Simulation summary

Task: estimate the r2SCAN molecular dynamics result for one impact of a neutral 50 eV Ar atom on adsorbate-free buckled-dimer Si(100)-p(2×2) surface (incident perpendicular to a 0 K slab, targeted 0.1 Å from the uppermost Si atom, undeflected path passing 0.10 Å from a top Si atom and 1.82 Å from one 1.4 Å below the top, depths positive below and negative above the uppermost host atom) (remark: one trajectory, not a mean).
Answer: gain in potential energy (at 0.8 fs) 0.02 eV, gain in potential energy (at 5 fs) 0.19 eV, gain in potential energy (at 9.2 fs) 1.11 eV, gain in potential energy (at 13.5 fs) 3.87 eV, gain in potential energy (at 18.1 fs) 18.43 eV and gain in potential energy (at 19.2 fs) 20.04 eV